{"formula": "trigonal Hf3P4Ta", "sg": "P3m1, no. 156", "xc": "DFT (PBEsol)", "minimum optical phonon frequency ω_min at the Γ point (imaginary modes negative) [cm⁻¹]": 85.01}
{"formula": "monoclinic Al5CoNi", "sg": "Cm, no. 8", "xc": "DFT (PBEsol)", "minimum optical phonon frequency ω_min at the Γ point (imaginary modes negative) [cm⁻¹]": 102.0}
{"formula": "Al2In2PAsSb2", "sg": "Fmm2", "case": "+2% uniaxial strain along [100], other dimensions held", "xc": "DFT (PBEsol)", "minimum optical phonon frequency ω_min at the Γ point (imaginary modes negative) [cm⁻¹]": 58.44}
{"formula": "V3Mo5", "sg": "P4/mmm", "case": "at 16 GPa", "xc": "HSE06 hybrid DFT", "minimum optical phonon frequency ω_min at the Γ point (imaginary modes negative) [cm⁻¹]": 73.68}